Computed values

Ga4TiO8 (C2/m), at 600 K by DFT-r2SCAN => median MFP of heat-carrying phonons 11 nm, median group velocity v$_g$ of the heat carriers 3.6 km s⁻¹, τ$_{median}$ of heat-conducting phonons 2.8 ps
orthorhombic TmPS (Pnma), T/K = 300 by DFT-r2SCAN => median MFP of heat-carrying phonons 29 nm, median group velocity v$_g$ of the heat carriers 2.4 km s⁻¹, τ$_{median}$ of heat-conducting phonons 13 ps
BaMgB2O5 (P21/c, #14), at 300 K by DFT-r2SCAN => median MFP of heat-carrying phonons 21 nm, median group velocity v$_g$ of the heat carriers 2.4 km s⁻¹, τ$_{median}$ of heat-conducting phonons 7.0 ps
Rb2NaRhCl6 (P-3m1), at 300 K by r²SCAN+rVV10 => median MFP of heat-carrying phonons 7.0 nm, median group velocity v$_g$ of the heat carriers 1.8 km s⁻¹, τ$_{median}$ of heat-conducting phonons 3.6 ps
NiSeO3·2H2O (P21/c), at 300 K by r²SCAN+U => median MFP of heat-carrying phonons 25 nm, median group velocity v$_g$ of the heat carriers 2.6 km s⁻¹, τ$_{median}$ of heat-conducting phonons 6.8 ps
Rb4Mg3H10 (Cmce), at 300 K by DFT-r2SCAN => median MFP of heat-carrying phonons 29 nm, median group velocity v$_g$ of the heat carriers 2.0 km s⁻¹, τ$_{median}$ of heat-conducting phonons 15 ps
tetragonal BeCdSn$_2$As$_4$ (I-4), T/K = 300 by r²SCAN+rVV10 => median MFP of heat-carrying phonons 190 nm, median group velocity v$_g$ of the heat carriers 2.0 km s⁻¹, τ$_{median}$ of heat-conducting phonons 79 ps
monoclinic Zn$_4$MnSe$_5$ (Cm), T/K = 300 by DFT-r2SCAN => median MFP of heat-carrying phonons 170 nm, median group velocity v$_g$ of the heat carriers 2.3 km s⁻¹, τ$_{median}$ of heat-conducting phonons 62 ps
orthorhombic V$_2$O$_3$F (Imma), T/K = 600 by r²SCAN+U => median MFP of heat-carrying phonons 12 nm, median group velocity v$_g$ of the heat carriers 4.0 km s⁻¹, τ$_{median}$ of heat-conducting phonons 2.8 ps
tetragonal Cd$_2$GeSiP$_4$ (I-4), T/K = 300 by DFT-r2SCAN => median MFP of heat-carrying phonons 480 nm, median group velocity v$_g$ of the heat carriers 2.7 km s⁻¹, τ$_{median}$ of heat-conducting phonons 140 ps
tetragonal Ti$_5$Si$_4$ (P4$_1$2$_1$2), T/K = 300 by DFT-r2SCAN => median MFP of heat-carrying phonons 54 nm, median group velocity v$_g$ of the heat carriers 4.5 km s⁻¹, τ$_{median}$ of heat-conducting phonons 12 ps
orthorhombic magnesium tetraboride (Pnma), T/K = 300 by DFT-r2SCAN => median MFP of heat-carrying phonons 26 nm, median group velocity v$_g$ of the heat carriers 6.4 km s⁻¹, τ$_{median}$ of heat-conducting phonons 4.5 ps
SD-Li$_2$PO$_2$N, T/K = 300 by DFT-r2SCAN => median MFP of heat-carrying phonons 56 nm, median group velocity v$_g$ of the heat carriers 4.4 km s⁻¹, τ$_{median}$ of heat-conducting phonons 12 ps
tetragonal ErBi$_2$O$_4$I (P4/mmm), T/K = 300 by DFT-r2SCAN => median MFP of heat-carrying phonons 18 nm, median group velocity v$_g$ of the heat carriers 1.9 km s⁻¹, τ$_{median}$ of heat-conducting phonons 10 ps
orthorhombic Sr$_4$CrTaO$_8$ (Cmmm), T/K = 600 by r²SCAN+U => median MFP of heat-carrying phonons 7.2 nm, median group velocity v$_g$ of the heat carriers 3.1 km s⁻¹, τ$_{median}$ of heat-conducting phonons 2.3 ps
rhombohedral Cd$_4$ZnO$_5$ (R3m), T/K = 300 by DFT-r2SCAN => median MFP of heat-carrying phonons 20 nm, median group velocity v$_g$ of the heat carriers 1.9 km s⁻¹, τ$_{median}$ of heat-conducting phonons 11 ps